{"compound": "Cd(CH4N2S)2(SCN)2·2H2O", "space_group": "P-1", "system": "free carriers (electrons)", "method": "r2SCAN + SOC", "absolute Seebeck coefficient S(T = 300 K) at doping level N = 1e+18 cm⁻³ [μV/K]": -665, "absolute Seebeck coefficient S(T = 300 K) at doping level N = 1e+19 cm⁻³ [μV/K]": -466, "absolute Seebeck coefficient S(T = 300 K) at doping level N = 1e+20 cm⁻³ [μV/K]": -270, "absolute Seebeck coefficient S(T = 300 K) at doping level N = 1e+21 cm⁻³ [μV/K]": -87}
{"compound": "MgCd4O5", "space_group": "I-4", "system": "free carriers (electrons)", "method": "HSE06 + SOC", "absolute Seebeck coefficient S(T = 300 K) at doping level N = 1e+18 cm⁻³ [μV/K]": -304, "absolute Seebeck coefficient S(T = 300 K) at doping level N = 1e+19 cm⁻³ [μV/K]": -129, "absolute Seebeck coefficient S(T = 300 K) at doping level N = 1e+20 cm⁻³ [μV/K]": -35}